Calculated properties

| compound | symmetry | method | result |
|---|---|---|---|
| BaOsO5 | Imm2 | r²SCAN | main component Vzz of the EFG tensor at Ba 13.4 ×10²¹ V/m²; Ba quadrupolar asymmetry parameter ηQ 0.51; Ba quadrupolar coupling constant CQ (absolute value) 76.7 MHz; highest Ba NQR frequency 40.0 MHz |
| Ra4SeS3 | Cmmm | r2SCAN+rVV10 | ΔE(VB1–VB2) 0.00 eV |